YAl2 (P63/mmc) by r2SCAN -> K_0 84 GPa; vs expt.: YAl2 (Fd-3m): bulk modulus 80 GPa
Th2Co2In (Immm) by r2SCAN -> highest magnetic moment on any atom 1.22 Bohr magnetons, saturation magnetisation μ_0M_s 0.13 T, magnitude of the spin polarization at the Fermi level 24 %, lowest energy among non-FM spin configurations, referenced to FM 4 meV per magnetic atom
Ta12Y4O35S (No. 8) by r2SCANh -> calculated band gap 3.5 eV
Dy2Si9B36C (No. 8) by HSE06 (remark: 4f levels left out) -> calculated E_g^dir 2.08 eV